DFT results

[r2SCAN on r2SCAN+rVV10 geometries] gaseous (di-sec-butylamino)silane (SiH3(NsBu2)), C atom (bonded to 3 H and C; C-C 1.53 Å; one of 2 alike), isolated gas-phase molecule: net Bader charge of the carbon atom in the ground state = 0.01 e, Bader charge on core-ionised C, counting the hole's positive charge = -1.09 e, range of initial-state C 1s core-level shifts among like atoms (max − min) = 0.11 eV